DFT results

r2SCAN+rVV10 run on yttrium- and gadolinium-doped Pca2_1 Hf0.5Zr0.5O2 with the two dopants on 3.12% and 3.12% of the cation sites respectively and 1.56% of the O sites vacant for charge compensation, stress-free, one quasi-random Hf15Zr15YGdO63 cell, lowest unconstrained path found for polarization reversal in 32 formula units (remark: 4f levels left out) finished: volume per cation site (TS) = 33.90 Å³, calculated energy band gap (at the transition state) = 4.2 eV
r2SCAN-D4//ωB97X-D3(BJ) run on the gas-phase ion-pair formation e⁻ + GeFBr3 → GeBr3⁺ + F⁻ + e⁻ (remark: not checked against measurements) finished: reaction threshold energy from thermochemistry at 0 K = 9.76 eV
ωB97X-D3(BJ) run on gaseous GaCl(NEt2), name: chloro(diethylamido)gallium finished: ZPE = 3.829 eV
PBEsol ΔSCF on r2SCAN+rVV10 geometries run on adsorbate-free Mo(110), surface Mo atom (bonded to 10 Mo, and to N of the adsorbate; 0.1 Å above the adsorbate-free surface's top heavy atom) beside intact adsorbed pyrrole, coverage 0.89 per nm² (remark: its lab check passed, but had no case like this) finished: Mo 3d5/2 BE (vs. EF, one-point calibration to experiment) = 227.88 eV, binding energy offset of the molybdenum 3d5/2 photoemission peak from the substrate's own peak = -0.01 eV
HSE06//r2SCAN+rVV10 run on initially bare MgO(100), after adsorbing 8.5 HBr per nm², reaction HBr(g) → HBr(surface, split or whole), 1.41 nm² cell (remark: not checked against measurements; a rebuilt layer, which a real surface needn't reach) finished: coverage-averaged reaction energy, 0 → this coverage = -1.14 eV, average ΔE of reaction over the coverage range from 5.7 per nm² to the present coverage = -1.15 eV
r2SCAN run on a-InGaZnO (In:Ga:Zn = 3:1:2), In atom (bonded to 6 O; 3.93 Å from the defect) at an O vacancy holding one H (charge -1; as H on metal; the missing O was bonded to 2 In and 1 Ga; nearest metals Ga at 1.8 Å, In at 2.2 Å, In at 2.4 Å, Ga at 3.4 Å and Zn at 3.5 Å) (remark: not checked against measurements; a learned potential made the glass; it may ionize in a larger cell; metals trap two of the electrons, and in HSE06 such forms are almost never as stable as charge +1; without the cell's charged background, about 0.2 eV higher per unit of positive charge; with the core hole its sign may differ) finished: initial-state In 1s binding energy relative to the average for indium in the defect-free film = -0.42 eV, change in the atom's initial-state In 1s binding energy on introducing the defect = -0.05 eV
PBE0-D3(BJ) run on gas-phase reaction TiCp(OMe)3 + H2O → Ti(OH)(OMe)3 + CpH finished: imaginary frequency of the transition state (absolute value) = 962 cm^-1, r‡(O···H), breaking = 1.337 angstrom, r‡(Ti···C), breaking = 3.647 angstrom, r‡(C···H), forming = 1.308 angstrom, r‡(Ti···O), forming = 1.955 angstrom
r2SCAN+rVV10 run on a single Cu adatom on two layers of pseudomorphic Nb on W(110) (remark: the added element's arrangement is assumed) finished: dTS(ad–Nb), shortest, lowest-barrier hop = 2.53 angstrom, transition-state height above the clean surface's topmost atom, for the lowest-barrier hop = 2.06 angstrom, q_Bader at the saddle point of the easiest hop = -0.40 e, abs(ms) of the adatom from Hirshfeld partitioning, saddle point of the lowest-barrier hop = 0.00 μ_B
rev-vdW-DF2//r2SCAN+rVV10 run on bare C54-phase TiSi2(001), reaction MoO2Cl2 → MoO2Cl* + Cl* at a full inhibitor layer of ethanol (bound by EtOH → C2H5O* + H*; 5.1 per nm²), 1.57 nm² cell (remark: not checked against measurements; from a constrained structure, not a true saddle; the slab has a lower form; the top may be a constrained point on the way into the layer) finished: TS energy relative to separated reactants = -0.11 eV
scalar-relativistic r2SCAN run on isolated neutral Li–Nb atom pair, lowest electronic state found, relative to the separate atoms (remark: not checked against measurements) finished: interatomic potential at 0.1 Å = 8467.5 eV, interatomic potential at 0.125 Å = 5851.2 eV, interatomic potential at 0.15 Å = 4232.8 eV, interatomic potential at 0.2 Å = 2461.4 eV, interatomic potential at 0.25 Å = 1594.4 eV, interatomic potential at 0.3 Å = 1102.1 eV
r2SCAN run on wurtzite Ga0.75Sc0.25N with In on 16.7% of the cation sites, stress-free, one quasi-random Ga28Sc12In8N48 cell (remark: the same calculation in r2SCAN+rVV10 missed its lab check) finished: ion-clamped dielectric constant perpendicular to c = 5.87, optical dielectric constant along the c-axis = 6.06
LC-ωPBE-D3(BJ)/SMD//B3LYP-D4 with no outer waters run on aqueous conversion of [Sc(C5H7O2)(H2O)5]²⁺ (capped trigonal prismatic, singlet, ligand bound by 2 carbonyl O) to [Sc(C5H7O2)(H2O)6]²⁺ (square antiprismatic, singlet, ligand bound by 2 carbonyl O), balanced by liquid water; ligand, in any protonation state: acetylacetonate (remark: not checked against measurements) finished: standard Gibbs free energy change at 25 °C = 17.8 kJ/mol
PBEsol on r2SCAN geometries run on monoclinic HfO2(010) between Mo(110) electrodes, model's 48 O atoms bonded to four Hf in the monoclinic HfO2(010) in a stack (remark: atoms' shifts narrowly missed their lab check; one small model of the interface; the shift's zero is unsure by a few tenths of an eV) finished: average initial-state O 1s core-level shift relative to the mean binding energy 3–5.5 Å from the metal in monoclinic HfO2(010) = 0.21 eV, lower end of the range of initial-state O 1s binding-energy shifts, relative to the line averaged over the region of monoclinic HfO2(010) lying 3 to 5.5 Å from the metal = -0.15 eV, maximum initial-state (IS) O 1s core-level binding-energy shift, with zero at the mean line 3–5.5 Å into the monoclinic HfO2(010) from the metal = 0.61 eV
r2SCAN run on eta2-CuAl [No. 12] finished: cell parameter a = 11.975 angstrom, b-axis lattice constant = 4.0657 angstrom, unit-cell parameter c = 6.8544 angstrom
PBEsol + non-self-consistent spin-orbit coupling on rescaled r2SCAN geometries run on cubic ZrN [No. 225], free-standing 1.37 nm thick (100) film, 6 atomic layers, 300 K, current along [011] (remark: not checked against measurements) finished: ballistic electrical conductance per unit width with a rigid -0.2 eV shift of the Fermi level = 16.4 G₀/nm, ballistic electrical conductance per unit width with a rigid -0.1 eV shift of the Fermi level = 16.4 G₀/nm, ballistic electrical conductance per unit width with a rigid +0.1 eV shift of the Fermi level = 16.8 G₀/nm, ballistic electrical conductance per unit width with a rigid +0.2 eV shift of the Fermi level = 17.6 G₀/nm
r2SCAN ΔSCF on r2SCAN+rVV10 geometries run on clean Si(100)-p(2×2) with buckled dimers, O atom (bonded to C and Si, and to Si of the surface) of intact adsorbed SiMe3(OMe), coverage 0.85 per nm² (remark: not checked against measurements; at best metastable, as a reacted form is lower) finished: core-level O 1s binding-energy shift (relative to O bonded to C and Si in gaseous SiMe3(OMe)) = 1.34 eV, initial-state part of the O 1s shift (relative to O bonded to C and Si in gaseous SiMe3(OMe)) = 3.72 eV, final-state (screening) part of the O 1s shift (relative to O bonded to C and Si in gaseous SiMe3(OMe)) = -2.38 eV
r2SCAN-D4//ωB97X-D3(BJ) run on gas-phase dissociative electron attachment e⁻ + Nb(NEt2) → Nb + NEt2⁻ (remark: not checked against measurements) finished: reaction threshold energy from thermochemistry at 0 K = 2.69 eV
ωB97M-V/C-PCM//B3LYP-D4 with no outer waters run on aqueous-phase association [MoO2(OH)2(H2O)] + H4SiO4 ⇌ [MoO2(H3SiO4)(OH)(H2O)2], ligand, in any protonation state: silicate (remark: not checked against measurements, and ωB97M-V/SMD's mean absolute error on binding constants is 8.1 log units) finished: log K at 25 °C = 1.3
r2SCAN run on layered hexagonal AlN co-doped with 8.33 cat% Zn and 8.33 cat% Si, held flat, clamped to the wurtzite phase's (0001) plane at 0% biaxial strain, one quasi-random Al40Zn4Si4N48 cell (remark: not checked against measurements) finished: a-axis lattice constant = 3.105 angstrom, c lattice parameter = 4.486 angstrom
one-shot HSE06 on r2SCAN+rVV10 orbitals and geometries run on a free-standing (110) film of 8 cation layers cut from polar orthorhombic (Pca21) HfO2, polar axis c, with 3 × (O replaced by NH) on each face per 36 Å² cell (remark: not checked against measurements; sensitive to the arrangement of H; the k-mesh can miss a band edge) finished: mean ionization potential (IP) of the top and bottom surfaces = 5.94 eV, χ (mean of both faces) = 1.32 eV, calculated energy band gap (counting any surface states) = 4.6 eV
r2SCAN with HSE06 band edges + a polaron self-interaction correction run on rhombohedral ordered PbZr0.5Ti0.5O3 [No. 160], hydrogen replacing oxygen (H_O), on the 9b site with 1 Ti + 1 Zr neighbours at a mean 2.05 Å, in the growth that favours it most, with chemical potentials relative to the elements of -0.71 eV for H and -2.49 eV for O (remark: not checked against measurements) finished: formation energy in the 0 charge state with the Fermi level at the valence band maximum = 3.05 eV
r2SCAN-D4//ωB97X-D3(BJ) run on gas-phase dissociative electron attachment e⁻ + MoOCl(OMe) → MoCl(OMe) + O⁻ (remark: not checked against measurements) finished: reaction threshold energy from thermochemistry at 0 K = 5.33 eV
ωB97M-V//ωB97X-D3(BJ) run on the gas-phase dissociative electron attachment e⁻ + PhNMe2 → C8H10N⁻ (SMILES [CH2]N(C)c1ccccc1) + H, parent molecule: N,N-dimethylaniline (remark: not checked against measurements) finished: reaction threshold energy from thermochemistry at 0 K = 3.57 eV
ωB97M-V//ωB97X-D3(BJ) run on the gas-phase dissociative electron attachment e⁻ + COBr → CO + Br⁻ (remark: not checked against measurements) finished: reaction threshold energy from thermochemistry at 0 K = -3.38 eV
PBE0-D3(BJ) run on gas-phase reaction B(OH)2 → B(OH) + OH (remark: not checked against measurements) finished: bond dissociation energy at 298 K (as an enthalpy) = 430.1 kJ/mol, entropy of reaction at 298 K and 1 bar = 149 J/(mol K)
rev-vdW-DF2 on r2SCAN+rVV10 geometries run on one Ir atom on free-standing monolayer 1T-SnS2 with one S vacancy in the upper face (remark: not checked against measurements) finished: through-sheet diffusion barrier from the deepest site = 2.69 eV
r2SCAN on r2SCAN+rVV10 geometries run on low-k organosilicate glass (SiCOH) with a 2:3 CH3:Si ratio (Si27C18O45H54 supercell), one CH4 molecule, at one cell's bottleneck, centred 2.17 Å from the nearest atom of the undisturbed glass, closest contact H to H 2.23 Å (remark: not checked against measurements; the glass is a bond-switching model) finished: energy barrier for permeation from the gas phase to the highest saddle point on the most favourable path through the glass = 0.37 eV, ETS − E_min for diffusion (TS: highest point of the easiest path through the glass, min: lowest-energy site) = 0.41 eV
ωB97M-V//ωB97X-D3(BJ) run on gaseous MoF⁻, quintet, anion of: molybdenum monofluoride (remark: a ground state's spin is unsure) finished: quintet → septet electronic energy change ΔEel = 0.25 eV
optB88-vdW//r2SCAN+rVV10 run on a-Al2O3 with a surface OH coverage of 7.2 per nm², reaction O-[C3H9Si]* + MoO2Cl2 → O-MoOCl2(O[C3H9Si])* at a full inhibitor layer of (dimethylamino)trimethylsilane (bound by SiMe3(NMe2) + H* → SiC3H9* + C2H7N; 2.7 per nm²), less one molecule per cell,, 1.11 nm² cell (remark: not checked against measurements; one patch of a glass that a learned potential made; the slab has a lower form) finished: reaction energy before product desorption, relative to the separated reactants = -1.33 eV
r2SCAN+rVV10 run on cluster of 4 Co atoms on the bare TiN(100) surface, unreacted with the surface (remark: this method missed its lab check) finished: energy of the heaped or upright form less the flat-lying form = 0.06 eV
r2SCAN ΔSCF run on 4H-SiC [No. 186], hydrogen–carbon defect pair (H_i–C_Si), 4H polytype, charge -1, on the Si site with 4 C at 1.88 to 1.89 Å, atom: Si with 4 C at 1.78 to 1.92 Å, 2.6 Å from the defect (remark: such values missed their lab check; the frozen core may make Si's shifts 10 to 20% too large) finished: Si 2p core-level shift relative to the same site in the perfect crystal = -0.96 eV, Si 2p XPS chemical shift vs. the mean of all silicon sites in the defect-free crystal = -0.95 eV, Si 2p initial-state CLS vs. the equivalent site in defect-free bulk = -0.94 eV, core-hole screening component of the silicon 2p XPS chemical shift vs. the same crystallographic site in the defect-free crystal = -0.02 eV
r2SCAN run on a-InGaZnO (In:Ga:Zn = 2:1:2), Zn atom (neighbours O at 1.89, 1.91 and 1.98 Å; nearest metal Ga at 2.88 Å; 1.9 Å from the defect) at an O vacancy (charge +1; the missing O was bonded to 1 In, 1 Ga and 1 Zn; nearest metals Ga at 1.7 Å, Zn at 1.9 Å, In at 2.1 Å, Zn at 3.3 Å and In at 3.4 Å) (remark: a learned potential made the glass; this form is never the stable one in HSE06) finished: s contribution to the local spin moment in the PAW sphere = 0.022 electrons, l = 1 projected spin population in the atom's PAW augmentation sphere = 0.038 electrons, nd↑ − nd↓ in the atom's PAW sphere = 0.018 electrons